We ran PBEsol ΔSCF on r²SCAN+rVV10 geometries on a surface Mo atom (bonded to 10 Mo, and to Br of the adsorbate; level with the adsorbate-free surface's top heavy atom; one of 3 alike) beside adsorbed atomic Br on clean Mo(110) (surface concentration Γ = 0.89 nm⁻²) and found that its E_B(Mo 3d5/2) (E_F = 0, calibrated to one experimental line) is 227.71 eV and its Mo 3d5/2 core-level shift with respect to the substrate line is -0.19 eV.